A Ga atom (neighbours O at 1.88, 1.90, 1.95 and 2.01 Å; H at 1.67 Å; nearest metal In at 2.95 Å; 1.67 Å from the defect) at an O vacancy holding two H (charge 0; as two H on metals; the missing O was bonded to 2 In, 1 Ga and 1 Zn; nearest metals Ga at 2.1 Å, In at 2.2 Å, Zn at 2.3 Å, In at 2.5 Å and Zn at 3.2 Å) in InGaZnO4 in the amorphous state was studied in r²SCAN (remark: not checked against measurements; a learned potential made the glass; with the core hole its sign may differ), where its initial-state chemical shift of the Ga 1s binding energy from its mean in the defect-free film equals 0.30 eV and its initial-state gallium 1s core-electron binding energy minus that of the same atom without the defect equals 0.28 eV.